the reaction Ir(CH3NC(CH2)NCH3)(CO)2* → Ir(CO)2* + CH3NC(CH2)NCH3* on Si-terminated IrSi(011) (axes b < a < c) / optB88-vdW//rev-vdW-DF2 (remark: the same calculation in rev-vdW-DF2 missed its lab check) / activation energy (E<sub>a</sub>) relative to the adsorbed reactant state 0.50 eV
Ca-substituted wurtzite Al<sub>0.67</sub>Sc<sub>0.33</sub>N, 12.5% on cation sites, with 4.17% of N sites vacant to compensate, 0 GPa, Al<sub>26</sub>Sc<sub>16</sub>Ca<sub>6</sub>N<sub>46</sub> quasirandom supercell, single configuration / HSE06 (remark: the same calculation in r2SCAN+rVV10 missed its lab check) / high-frequency dielectric constant perpendicular to the c axis 4.88 / ε<sub>∞</sub>,∥ 5.14
the aqueous oxidation of the Ge-Si bond of Ge(OH)2F-SiH3 (a cluster model of SiGe) by HO2⁻, 3 further explicit waters, etchant at 1 mol/L, multistep oxidation / ωB97M-V/SMD//B3LYP-D4 (remark: this method missed its lab check; ωB97M-V's barriers for Ge and SiGe are far above those from measured etch rates) / largest free energy barrier at 25 °C measured from the reactants or any preceding minimum 84.5 kJ mol⁻¹ / log10 of the Eyring rate constant per bond (s⁻¹) at 25 °C and 1 M etchant -2.0
gaseous WHCl5, name: pentachlorohydridotungsten / binary-encounter-Bethe (BEB) theory on Hartree-Fock orbitals with an ωB97M-V threshold (remark: not checked against measurements; Hartree-Fock's electronic state may differ from DFT's) / electron collisional ionisation rate coefficient in a Maxwellian plasma with kT_e = 2 eV 2.5e-16 m³/s / electron collisional ionisation rate coefficient in a Maxwellian plasma with kT_e = 3 eV 2.7e-15 m³/s / electron collisional ionisation rate coefficient in a Maxwellian plasma with kT_e = 5 eV 2.1e-14 m³/s / electron collisional ionisation rate coefficient in a Maxwellian plasma with kT_e = 10 eV 1.2e-13 m³/s
Ba-substituted polar orthorhombic Hf<sub>0.5</sub>Zr<sub>0.5</sub>O<sub>2</sub> with Ba on 3.12% of cation sites and 1.56% of the O sites vacant to compensate it, film orientation (001), +1% biaxial strain, Zr<sub>16</sub>Hf<sub>15</sub>BaO<sub>63</sub> simulation cell, one quasi-random structure / r2SCAN (remark: not checked against measurements) / theoretical electronic band gap (counting any defect levels) 4.27 eV
bare anatase TiO<sub>2</sub>(101) surface, reaction Ti(acac)3* + Hacac(g) → Ti(acac)4* + H* (on O) at a top Ti atom (originally bonded to 5 O), 1.55 nm² surface cell / r2SCAN+rVV10 (remark: not checked against measurements; a state may be metastable; crowded by its periodic images) / reaction energy of ligand uptake -1.00 eV
AlAs (aluminium arsenide), interstitial B atom (B<sub>i</sub>), in the lowest-energy configuration along its migration path / HSE06 (remark: a rival form or path lies close; not checked against measurements) / lowest principal value of the force dipole tensor at defect charge q = +1, Fermi level at the top of the valence band (positive when it dilates the crystal) 6.4 eV / intermediate principal value of the elastic dipole tensor (positive = expansive) for charge state +1, Fermi level at the VBM 6.4 eV / most positive principal value of the elastic dipole tensor for charge state +1, Fermi level pinned at the VBM (positive for an expansive defect) 14.5 eV
OH-terminated α-cristobalite SiO<sub>2</sub>(101) bearing 4.9 single Si–OH groups per square nanometer, N atom (in C4H12NOSi; bonded to 2 C and Si; accepting an H bond from O) of the adsorbed product of the step O-SiMe2(NMe2)* + N2O → O-SiMe(NMe2)(OMe)* + N2 (earlier: SiMe2(NMe2)2 binds at O-H and loses NMe2 as HNMe2), areal coverage of 0.61 per square nanometer / r2SCAN+rVV10 (remark: the product may have lower forms) / shortest N–C bond length 1.46 Å / largest bonded N–C distance 1.47 Å / interatomic distance between bonded N and Si atoms 1.73 Å / hydrogen-bond distance to the H of the donor O–H group 1.69 Å / z coordinate relative to the highest non-hydrogen atom of the slab without adsorbate 1.7 Å
the aqueous cleavage of the Si-O bond of SiF3-OSi(OSiH3)3 (a cluster model of SiO2) by HF, 3 further explicit waters, etchant at 1 mol/L, associative path / PBE0-D3(BJ)/SMD//B3LYP-D4 (remark: this method missed its lab check; the change with temperature is unreliable) / log10 of the Eyring rate constant per bond (s⁻¹) at 80 °C and 1 M etchant 6.3
non-crystalline InGaZnO<sub>4</sub>, O atom (bonded to 1 In and 2 Ga; 2.70 Å from the defect) at interstitial H (charge -1; as H on metal; nearest metals Ga at 1.8 Å, In at 1.9 Å, Ga at 2.7 Å, Zn at 3.0 Å and In at 3.1 Å) / HSE06 on r2SCAN geometries (remark: such values missed their lab check; a learned potential made the glass; usually not the lowest form at this charge) / C_Q(¹⁷O) 5.11 MHz
ordered Hf<sub>0.5</sub>Zr<sub>0.5</sub>O<sub>2</sub> (Cmmm), substitutional W impurity at the Hf site (WHf) / r2SCAN (remark: the spin is unsure) / on-site magnetic moment of W in the -1 charge state, integrated over the PAW sphere 2.42 μB
the gas-phase dissociation HfOCl2⁻ → HfOCl⁻ + Cl / ωB97M-V//ωB97X-D3(BJ) (remark: not checked against measurements) / ΔE<sub>diss</sub>(0 K) 5.12 eV